compound & space group & case & method & remark & result \\
\hline
gallium arsenide (GaAs) & F4̄3m & ordered alloy with C on 1 of 8 Ga sites, neutral Ga₇CAs₈ supercell, space group F4̄3m, uniaxial tension along [111], all other stress components relaxed & DFT (r2SCAN) & run without spin, though a magnetic state lies lower at the highest stress & strain energy at 10.6% tensile strain 67.8 meV/atom; strain energy at 11.2% tensile strain 74.2 meV/atom \\
the gas-phase ion-pair formation e⁻ + HfBr2 → HfBr⁺ + Br⁻ + e⁻ & - & - & ωB97M-V//ωB97X-D3(BJ) & not checked against measurements; spin-contaminated & thermochemical onset at 0 K 8.22 eV \\
Co_Si substitution at the Σ11 (113)[11̄0] STGB in CaF2-type CoSi₂ & - & solute coverage of 2.13 nm⁻² & LDA + Landauer transport & the same calculation in r2SCAN missed its lab check on pure metals' clean boundaries; what a magnetic solute adds depends strongly on the functional; the functionals differ on the solute's moment; may not be converged; its magnetic state is unsure & additional specific resistance due to the solute -0.37 fΩ m²; specific resistance 1.49 fΩ m²; 1 − T̄ (T̄ = mean electron transmission probability) 54.7 %; Landauer conductance per unit area 0.3680 ×10¹⁵ S/m² \\
O₂ interstitial in amorphous In-Zn oxide with a cation ratio of In:Zn = 5:1 & - & charge -1, as a superoxide ion, with O bonded to In at 2.30 Å, and O bonded to In at 2.36 Å, In at 2.47 Å & DFT (r2SCAN) & a learned potential made the glass & O–O bond length 1.320 Å; highest harmonic vibrational frequency of the defect atoms (host fixed) 1192 cm-1; average Bader effective charge of the O in question -0.39 e \\
gas-phase dissociative electron attachment e⁻ + Bi(NMe2)3 → Bi(NMe2)2 + NMe2⁻ & - & - & r2SCAN-D4//ωB97X-D3(BJ) & not checked against measurements & thermochemical onset at 0 K 1.32 eV \\
gaseous SiFI3 & - & name: fluorotriiodosilane & binary-encounter-Bethe (BEB) theory on Hartree-Fock orbitals with an ωB97M-V threshold & not checked against measurements & total cross section for ionization by electron impact at 70 eV 17.7 Å²; total cross section for ionization by electron impact at 100 eV 16.4 Å²; total cross section for ionization by electron impact at 200 eV 12.3 Å²; total cross section for ionization by electron impact at 500 eV 6.88 Å²; total cross section for ionization by electron impact at 1000 eV 4.10 Å² \\
hydroxylated wurtzite ZnO(0001) with 5.6 bridging OH/nm² & - & reaction O-H* + WF6 → O-WF5* + HF (first ligand exchange), 1.08 nm² surface cell & transition-state theory on r2SCAN+rVV10 & this method missed its lab check on barriers; a higher saddle may lie on the way; a more strongly bound state lies off this path; other bonds change too; the polar slab has an unscreened field & log k (base 10, s⁻¹) referenced to the adsorbed state, T = 100 °C -8.4; log k (base 10, s⁻¹) referenced to the adsorbed state, T = 200 °C -4.2; log k (base 10, s⁻¹) referenced to the adsorbed state, T = 300 °C -1.4; log k (base 10, s⁻¹) referenced to the adsorbed state, T = 400 °C 0.6 \\
Sc + Ni system (two neutral atoms in free space) & - & b = 0 trajectory on the lowest electronic state found, as a function of relative translational energy & scalar-relativistic ωB97M-V & not checked against measurements & distance of closest approach at 1 eV 1.589 Å; distance of closest approach at 3 eV 1.486 Å; distance of closest approach at 10 eV 1.320 Å; distance of closest approach at 30 eV 1.133 Å; distance of closest approach at 100 eV 0.902 Å; distance of closest approach at 300 eV 0.697 Å \\
polar orthorhombic (Pca21) Hf0.5Zr0.5O2 with Sc on 6.25% of the cation sites and compensating vacancies on 1.56% of the O sites & - & (001) film at -2% biaxial strain, one quasi-random Hf15Zr15Sc2O63 cell, single domain, axis 1 the long one and 3 along the polarization as counted from fluorite & r2SCAN+rVV10 & not checked against measurements & 31 component of the piezoelectric stress tensor e -0.57 C/m²; 32 component of the piezoelectric stress tensor e -1.60 C/m²; 15 component of the piezoelectric stress tensor e 0.00 C/m²; 24 component of the piezoelectric stress tensor e 0.81 C/m² \\
gaseous AsO2(OH) & - & name: hydroxodioxoarsenic & CCSD(T)//ωB97X-D3(BJ) & not checked against measurements & VIE 12.16 eV; adiabatic IE 11.61 eV; EA_vert 0.82 eV; EA_adiab 2.27 eV; anion vertical electron detachment energy (VEDE) 3.28 eV \\
SrPt₂Cd₄ intermetallic & P4₂/mnm & r2SCAN-relaxed structure & LAK & - & mean Fermi velocity vF 9.02 ×10⁵ m/s \\
bare Cu(111) & - & reaction [C5H4N]* + RuCp2 → C5H5* + [C5H4N]Ru(C5H5)* (RuCp2 = bis(cyclopentadienyl)ruthenium) at a full inhibitor layer of pyridine (bound by pyridine → C5H4N* + ½ H2; 4.7 per nm²), 1.48 nm² cell, gas at 10 Pa & transition-state theory on r2SCAN+rVV10 & not checked against measurements; from a constrained structure, not a true saddle; with estimated vibrations & log10 of the first-order pre-exponential factor for reaction of the adsorbed species in s⁻¹ at 250 °C 12.7; log10 of the rate constant from the adsorbed state in s⁻¹ at 250 °C -49.8 \\